Computed values

We ran r2SCAN+rVV10 on Ag5Y2Si2 (P4/mmm) (with the lattice vectors of Y2Pd5Si2) and found that its near-Fermi-level density of states (DOS, window half-width ≈ 0.2 eV) is 0.463 states/eV per atom.
When TiGe (P63/mmc) is calculated with DFT (PBEsol) (remark: without LO-TO splitting), the top zone-centre optical mode is 332 cm^-1.
When Y3FeIn (Pm-3m) is calculated with hybrid DFT (HSE06), the calculated energy gap is 0.00 eV.
We ran DFT (r2SCAN) on Ni5Sn (R32) (spins ferromagnetic) and found that its net magnetization is 0.27 μB per atom.
When Tl2CaAs2 (P63/mmc) is calculated with PET-OMat-S (machine-learned potential), the bulk modulus K is 35 GPa.
We ran DFT (PBEsol) on MgPbF4 (Cmcm) and found that its atomic volume is 13.6 Å3/atom.
We ran PET-MAD-S 1.6 (machine-learned potential) on phi-In2Ag (+1.5% strain applied along the [001] axis) and found that its energy relative to the unstrained structure is 0.800 meV atom⁻¹ and its tension-positive uniaxial stress is 0.739 GPa.
We ran r2SCAN+rVV10 on bismuthinite (Bi2S3) and found that its harmonic average of the effective mass of holes over crystal directions is 1.809 m0.